Simulation summary

Q: What does PBEsol give for AlLaS2 [Pmn21]?
A: The transverse sound velocity vt of the polycrystalline aggregate is 3.157 km/s and the Debye temperature from elastic wave velocities is 379.1 K.

Task: estimate the PBEsol result for ordered Cd0.25Mg0.75O [R-3m].
Answer: theoretical density 5.049 g/cc, average nearest-neighbour interatomic distance 2.145 Å, length of lattice vector a 3.055 Å and mean distance between the magnesium site and the 6 closest atoms 2.128 Å